First-principles data

Within r²SCAN, CCuNSe (space group R3m, No. 160) (remark: without LO-TO splitting) is found to have an ω_max(Γ) of 2221 cm⁻¹.
SSb₂SeTe (space group P2₁/m, No. 11) (biaxially strained by +2% in the (010) plane) was studied in MACE-MPA-0+D3(BJ) (machine-learned potential) (remark: without LO-TO splitting), where its ω_max(Γ) equals 233 cm⁻¹.